{"formula": "hexagonal germania", "case": "point defect Al_Ge, charge 0, spin 1/2, about C1 symmetry, nucleus: Ge with 4 O at 1.72 to 1.75 Å, 3.97 Å from the atom with the most spin", "xc": "DD-PBE0 on HSE06 geometries", "remark": "HSE06, which gave the structure, may spread the hole too far; the isotropic part lacks core polarization", "isotropic ⁷³Ge hyperfine constant [MHz]": 2.39, "b(⁷³Ge) (hyperfine tensor with A∥ = a + 2b) [MHz]": -0.10}
{"formula": "zinc-blende Si0.5Ge0.5", "case": "point defect Hg_Si, an ordered alloy, charge +1, spin 3/2, about Td symmetry, nucleus: Ge with 3 Si at 2.38 Å and 1 Hg at 2.59 Å, 2.59 Å from the atom with the most spin, mean of 4 alike", "xc": "DD-PBE0 on HSE06 geometries", "remark": "the ground state is unsure; probably depends on the cell's size; sensitive to the k-mesh; the isotropic part lacks core polarization", "isotropic ⁷³Ge hyperfine constant [MHz]": -3.43, "b(⁷³Ge) (hyperfine tensor with A∥ = a + 2b) [MHz]": -3.51}
{"formula": "germanium", "case": "point defect H_i, at the measured lattice, charge 0, spin 1/2, about D3d symmetry, nucleus: Ge with 4 Ge at 2.44 to 2.45 Å, 7.66 Å from the atom with the most spin, mean of 6 alike", "xc": "HSE", "remark": "this charge is never the stable one; probably depends on the cell's size; the isotropic part lacks core polarization", "isotropic ⁷³Ge hyperfine constant [MHz]": -8.05, "b(⁷³Ge) (hyperfine tensor with A∥ = a + 2b) [MHz]": -0.12}